{"formula": "amorphous InGaZnO4", "case": "O atom (bonded to 2 In, 1 Ga and 1 Zn at 1.80 to 2.37 Å), defect-free, quenched sample 7", "xc": "HSE06 on r²SCAN geometries", "remark": "such values missed their lab check; a learned potential made the glass; the sign means little, as η is near 1", "quadrupole coupling C_Q of ¹⁷O [MHz]": -3.60}